The (11-20) surface of Ti2TaMo2 (R-3m) was studied in RPBE, where its E_ad of O using RPBE equals -2.753 eV.
a LaCu5Sn(0 0 1) slab (Pnma, no. 62) (slab: large) was studied in RPBE, where its E_ad of O using RPBE equals -1.74 eV.
a chalcopyrite AgGaSe2(1 1 0) slab was studied in RPBE (remark: relaxed again to a volume 8% larger than its try's), where its E_ad of O using RPBE equals 1.85 eV, its energy of adsorption of CO (GGA-RPBE) equals -0.07 eV and its ΔE(*O) − ΔE(*CO) (GGA-RPBE) equals 1.93 eV.
Within RPBE, HfTa3Si2 (Fmm2, no. 42) (remark: −1.86 eV on another face) is found to have an E_ad of O using RPBE of -2.503 eV.
The (0001) surface of Nb4AlC3 (P63/mmc) (slab: large) was studied in RPBE, where its E_ad of O using RPBE equals -1.846 eV.
an Y2SiTe(10-14) slab (R-3m, no. 166) was studied in RPBE, where its E_ad of O using RPBE equals -1.25 eV, its E_ad of S using RPBE equals -1.72 eV and its RPBE adsorption energy of O relative to that of S equals 0.471 eV.
a Nb4GaC3(10-10) slab (P6_3/mmc, no. 194) was studied in RPBE, where its E_ad of O using RPBE equals -1.266 eV.
an YCo3Ni2(10-10) slab (P6/mmm, no. 191) was studied in RPBE, where its E_ad of O using RPBE equals -1.96 eV.
Within RPBE, a Co(1 1 1) slab (Fm-3m, no. 225) is found to have an E_ad of O using RPBE of 0.08 eV, an energy of adsorption of CO (GGA-RPBE) of -1.34 eV and a ΔE(*O) − ΔE(*CO) (GGA-RPBE) of 1.41 eV.
Within RPBE, a Sc2Co5B4(0 1 0) slab (Pbam, no. 55) (slab: large) is found to have an E_ad of O using RPBE of -2.07 eV.
a Sc4Sb3(3 1 0) slab (I-43d, no. 220) (slab: large) was studied in RPBE, where its E_ad of O using RPBE equals -3.45 eV.
a La2Zn12Al5(10-11) slab (R-3m, no. 166) was studied in RPBE, where its E_ad of O using RPBE equals -0.97 eV, its energy of adsorption of CO (GGA-RPBE) equals -0.47 eV and its ΔE(*O) − ΔE(*CO) (GGA-RPBE) equals -0.50 eV.
Sc4Sb3Te (Cmmm, no. 65) was studied in RPBE, where its E_ad of O using RPBE equals -0.03 eV, its energy of adsorption of CO (GGA-RPBE) equals -0.62 eV and its ΔE(*O) − ΔE(*CO) (GGA-RPBE) equals 0.58 eV.
a Zr2Co12P7(12-31) slab (P-6, no. 174) was studied in RPBE, where its E_ad of O using RPBE equals -1.04 eV.
a Gd2Ni7(0001) slab (R-3m, no. 166) was studied in RPBE, where its E_ad of O using RPBE equals -1.04 eV.
Within RPBE, a ZrTa2C3(0 1 0) slab (Immm, no. 71) is found to have an E_ad of O using RPBE of 0.019 eV.